{"compound": "Fe2CuCa2O5", "space_group": "Cmmm, no. 65", "method": "PBE+U", "largest local spin magnetic moment μ_spin [μB]": 3.690}
{"compound": "GeSi3", "space_group": "P3m1", "system": "+1.2% biaxial strain in the (0001) plane", "method": "CHGNet 0.3.0 (machine-learned potential)", "energy relative to the unstrained structure [meV atom⁻¹]": 2.067, "mean biaxial stress (tension positive) [GPa]": 1.170}
{"compound": "B1 columbium carbide", "method": "DFT (r2SCAN)", "remark": "doubtful: it includes the strain energy of another functional's geometry", "ΔEf [eV per atom]": -0.7, "lab value": "formation enthalpy = -140.45 kJ/mol (298 K)"}
{"compound": "Al3BAs4", "space_group": "P-43m", "method": "PBE+D4", "V/N [Å3/atom]": 20}
{"compound": "ordered Al0.25Sc0.5In0.25N", "space_group": "I4/mmm, no. 139", "method": "DFT (PBEsol)", "volumetric mass density [g/cm³]": 5.473, "nearest-neighbor distance averaged over all atoms [Å]": 2.144, "lattice parameter a [Å]": 4.436, "unit-cell edge length c [Å]": 8.874, "mean distance d_avg of the 6 nearest atoms from the Al site [Å]": 2.152}
{"compound": "Sr2HfTiO6", "space_group": "Pmm2", "method": "DFT (PBEsol)", "ΔEf [eV per atom]": -3.4}
{"compound": "ordered Ga0.25Al0.75N", "space_group": "P3m1, no. 156", "system": "biaxially strained by +3% in the (0001) plane", "method": "DFT (PBEsol)", "directional harmonic mean hole mass ⟨1/mh*⟩⁻¹ [m₀]": 0.619, "energy relative to the unstrained structure [meV atom⁻¹]": 24.90, "mean biaxial stress (tension positive) [GPa]": 11.95}
{"compound": "ordered Hf0.5Zr0.5C", "space_group": "R-3m, no. 166", "system": "biaxially strained by +2% in the (0001) plane", "method": "DFT (r2SCAN)", "D(E) averaged from about 0.2 eV below to about 0.2 eV above EF [states/eV per atom]": 0.130, "energy relative to the unstrained structure [meV atom⁻¹]": 16.33, "mean biaxial stress (tension positive) [GPa]": 9.901}